r2SCAN predicts that K2Ag2NpS4 (C2/m) has a formation energy of -1.26 eV per atom.
r2SCAN gives Hf9Mo4Ge (P63/mmc) a formation energy of -0.23 eV per atom.
r2SCAN gives Rb2IF7 (C2/c) a formation energy of -2.24 eV per atom.
r2SCAN predicts that Y11Mn12C18 (I-43m) has a formation energy of -0.37 eV per atom.
r2SCAN gives Sr2Cu3AuSn4 (P-4m2) a formation energy of -0.41 eV per atom.
r2SCAN gives LaScGa (Cmcm) a formation energy of -0.48 eV per atom.
r2SCAN+U predicts that CsMnF4·2H2O (C2/c) has a formation energy of -2.04 eV per atom.
r2SCAN gives Zr8Pd3In (P4/mmm) a formation energy of -0.43 eV per atom.